DFT results

formula, space group, case, functional, remark, result
PtNi₅ (110) surface, Pmmm, slab thickness = 8.4 Å, PBE, -, mean density of states in a window of roughly ±0.2 eV centred on EF 1.714 states/eV per atom; degree of spin polarisation around EF -80.40 %; largest atomic spin magnetic moment 0.738 Bohr magnetons
rock salt TiC (001) surface, Fm3̄m, slab thickness = 6.4 Å, PBEsol, -, mean density of states in a window of roughly ±0.2 eV centred on EF 0.196 states/eV per atom
Pt3NiSi4, P21/m, "(010) surface, 3.5 Å film", r2SCAN+rVV10, -, mean density of states in a window of roughly ±0.2 eV centred on EF 0.363 states/eV per atom
Sn₂GePb (112̄0) surface, P3m1, slab thickness = 9.2 Å, PBEsol, -, mean density of states in a window of roughly ±0.2 eV centred on EF 0.375 states/eV per atom
full-Heusler ZrCo₂Sn, -, -, r2SCAN+rVV10, -, mean density of states in a window of roughly ±0.2 eV centred on EF 0.192 states/eV per atom; average electron speed at the Fermi level 5.218 10⁵ m/s; degree of spin polarisation around EF 98.45 %; largest atomic spin magnetic moment 1.217 Bohr magnetons
ordered Zr₀.₅Ti₀.₅S (110) surface, P4mm, slab thickness = 9.8 Å, LDA, -, mean density of states in a window of roughly ±0.2 eV centred on EF 0.750 states/eV per atom
beta-Sn-type InSb, -, -, PBEsol, -, mean density of states in a window of roughly ±0.2 eV centred on EF 0.407 states/eV per atom; average electron speed at the Fermi level 11.99 10⁵ m/s
In3AsSb2, P3m1, -, PBE, doubtful, mean density of states in a window of roughly ±0.2 eV centred on EF 0.030 states/eV per atom
VMo4, Fmmm, "(010) surface, 4.4 Å film", PBE, -, mean density of states in a window of roughly ±0.2 eV centred on EF 1.125 states/eV per atom
Hf₂CN, P3̄m1, -, r2SCAN, -, mean density of states in a window of roughly ±0.2 eV centred on EF 0.263 states/eV per atom; average electron speed at the Fermi level 5.975 10⁵ m/s
RuPdZnPb (110) surface, P4mm, slab thickness = 9.1 Å, rev-vdW-DF2, -, mean density of states in a window of roughly ±0.2 eV centred on EF 0.555 states/eV per atom
FeNiAs₄ (112̄0) surface, R3̄m, slab thickness = 4.1 Å, RPBE, doubtful, mean density of states in a window of roughly ±0.2 eV centred on EF 0.793 states/eV per atom
LaRhGe3, I4mm, -, WC, -, mean density of states in a window of roughly ±0.2 eV centred on EF 0.335 states/eV per atom
ordered W₀.₅Mo₀.₅Si₂ (110) surface, C2/m, slab thickness = 8.9 Å, PBEsol, -, mean density of states in a window of roughly ±0.2 eV centred on EF 0.468 states/eV per atom
Cr3Te2Se, P-6m2, "(11-20) surface, 5.7 Å film", PBEsol, -, mean density of states in a window of roughly ±0.2 eV centred on EF 0.418 states/eV per atom; degree of spin polarisation around EF 70.75 %; largest atomic spin magnetic moment 3.819 Bohr magnetons
TiNbCN (112̄0) surface, R3m, slab thickness = 4.6 Å, PBE, -, mean density of states in a window of roughly ±0.2 eV centred on EF 0.461 states/eV per atom
TiMoN (110) surface, I4₁md, slab thickness = 5.9 Å, PBE, -, mean density of states in a window of roughly ±0.2 eV centred on EF 0.953 states/eV per atom
L11 NiCu, R3̄m, -, r2SCAN, -, mean density of states in a window of roughly ±0.2 eV centred on EF 0.772 states/eV per atom; average electron speed at the Fermi level 4.022 10⁵ m/s; degree of spin polarisation around EF -51.50 %; largest atomic spin magnetic moment 0.408 Bohr magnetons
MnGa, -, "slab model of the (101) surface, ~9 Å thick ({111} of the parent cubic lattice)", PBEsol, -, mean density of states in a window of roughly ±0.2 eV centred on EF 0.693 states/eV per atom; degree of spin polarisation around EF -30.03 %; largest atomic spin magnetic moment 3.073 Bohr magnetons
LaRhSi₃ (100) surface, I4mm, slab thickness = 8.5 Å, PBE, -, mean density of states in a window of roughly ±0.2 eV centred on EF 0.447 states/eV per atom
Hf₃Ge₂, P4/mbm, -, r2SCAN, -, mean density of states in a window of roughly ±0.2 eV centred on EF 0.597 states/eV per atom
InSn, C2/m, -, PW91, -, mean density of states in a window of roughly ±0.2 eV centred on EF 0.470 states/eV per atom; average electron speed at the Fermi level 13.09 10⁵ m/s
Cu₂As (001) surface, P4/nmm, slab thickness = 5.9 Å, PBEsol+D3(BJ), -, mean density of states in a window of roughly ±0.2 eV centred on EF 0.454 states/eV per atom
YScAs₂ (110) surface, P4/mmm, slab thickness = 5.6 Å, PBEsol, doubtful, mean density of states in a window of roughly ±0.2 eV centred on EF 0.039 states/eV per atom
NbP, P-6m2, -, PBEsol, doubtful, mean density of states in a window of roughly ±0.2 eV centred on EF 0.275 states/eV per atom
LaH2, -, "(111) film, about 10 Å thick, with N for the outermost H", PBE, -, mean density of states in a window of roughly ±0.2 eV centred on EF 0.340 states/eV per atom
BaCuInH6, F-43m, "(110) surface, 8.1 Å film", PBE+D4, -, mean density of states in a window of roughly ±0.2 eV centred on EF 0.191 states/eV per atom
RhNi₂Al₃ (001) surface, C2/m, slab thickness = 6.2 Å, PBE, -, mean density of states in a window of roughly ±0.2 eV centred on EF 0.456 states/eV per atom
ordered PtGe₀.₅Si₀.₅ (010) surface, P2₁/m, slab thickness = 3.7 Å, RPBE, -, mean density of states in a window of roughly ±0.2 eV centred on EF 0.629 states/eV per atom
α-Bi (0001) surface, -, slab thickness = 15.5 Å, PBEsol, -, mean density of states in a window of roughly ±0.2 eV centred on EF 0.142 states/eV per atom
C54 TiSi₂ (001) surface, -, slab thickness = 12.8 Å, r2SCAN, -, mean density of states in a window of roughly ±0.2 eV centred on EF 0.518 states/eV per atom
MoP (112̄0) surface, P6̄m2, slab thickness = 11.2 Å, LDA, -, mean density of states in a window of roughly ±0.2 eV centred on EF 0.740 states/eV per atom